Simulation summary

Task: estimate the r²SCAN+rVV10 result for the etch step (*O)Si(CH3)3 + HF(g) + NH3(g) → *OH + NH3(g) + SiF(CH3)3(g) (HF breaking the last Si-O back bond, with NH3 as the proton's relay) on SiO2(101) (α-cristobalite) with a trimethylsilyl (TMS) coverage of 2.4 nm⁻², bound through O, and an OH coverage of 2.4 nm⁻² (1.63 nm² cell).
Answer: Bader charge of the reacting O atom at the transition state -1.65 e, Bader charge of the reacting Si atom at the transition state 3.08 e, Bader charge of the reacting F atom at the transition state -0.88 e and Bader charge of the reacting N atom at the transition state -1.13 e